Simulation summary

With r2SCAN+rVV10, we obtain for a surface W atom (bonded to 10 W, and to O of the adsorbate; level with the adsorbate-free surface's top heavy atom; one of 2 alike) beside reacted CO2 (split into CO (on W) and O (on W)) on bare W(110) (coverage 0.88 per nm²) (remark: other products may be lower) a shortest W–W bond length of 2.67 Å, a W-W bond length (max) of 3.17 Å and a r(W_surf–O_ads) of 2.04 Å.